Computed values

compound  space group  system  method  result
La2PdPtGe2N2  P-4m2  uniaxial strain ε = -0.8% along [110]  DFT-r2SCAN  density of states within about 0.2 eV of the Fermi level 0.392 states/eV per atom; energy relative to the unstrained cell 0.391 meV/atom; uniaxial stress, positive in tension -0.939 GPa
HfTiGe  P4/nmm  -  DFT-PBEsol  density of states within about 0.2 eV of the Fermi level 0.792 states/eV per atom